compound; symmetry; system; theory; remark; result
tetragonal GdCr2Si2; I4/mmm, tetragonal; (100) slab, 7.6 Å film; rev-vdW-DF2+U; doubtful; total magnetic moment per atom 1.67 Bohr magnetons per atom
rhombohedral Al6 Ge5; R-3c, rhombohedral; bismuth-on-aluminum substitution, 1/24 substitution; HSE06; -; ΔE_sub 1.77 eV
InAuZrTe3; -; (010)-oriented film, about 8 Å thick (on the ordered crystal's own axes); GGA-PBEsol; -; calculated energy band gap 0.00 eV
SrRhGe3; I4mm; (100) surface, 6.6 Å film; LDA; doubtful: it includes the strain energy of another functional's geometry; surface energy 1.08 J m⁻²
AuAgCu2; Pmmm; -; r²SCAN; -; mean density of states in a window of roughly ±0.4 eV centred on EF 0.261 states/eV per atom
orthorhombic CoPt2Cu4; Immm, orthorhombic; (100) slab, 6.7 Å film; MACE-MPA-0 (machine-learned potential); -; surface energy 1.67 J m⁻²
Au2In; I4/mcm; -; GAM; -; calculated energy band gap 0.00 eV
LiYCu2P2; -; (10-10) film, about 14 Å thick, with Au for the outermost Cu; HSE06; -; workfunction 4.39 eV